bixbyite In2O3 [Ia-3], Mo on In's site next to a vacancy of In, charge +1, spin 1/2, on the In site with 6 O at a mean 2.18 Å and the In site with 6 O at a mean 2.19 Å, about C1 symmetry, nucleus: In with 6 O at 2.13 to 2.22 Å, 4.16 Å from the atom with the most spin by r2SCAN on HSE06 geometries (remark: this charge is never the stable one; the isotropic part lacks core polarization) => isotropic ¹¹⁵In hyperfine coupling a -24.8 MHz, axial ¹¹⁵In hyperfine coupling b (A∥ = a + 2b) 0.94 MHz
zinc-blende InP [F-43m], Se on P's site next to a vacancy of P, charge +1, spin 1/2, about C1 symmetry, nucleus: In with 2 P at 2.62 to 2.70 Å, 1 Se at 3.10 Å and 2 In at 3.14 to 3.29 Å, 3.14 Å from the atom with the most spin by r2SCAN on HSE06 geometries (remark: this charge is never the stable one; the isotropic part lacks core polarization; in a test radical the isotropic part was over 25% off the all-electron value) => isotropic ¹¹⁵In hyperfine coupling a -457 MHz, axial ¹¹⁵In hyperfine coupling b (A∥ = a + 2b) 59.2 MHz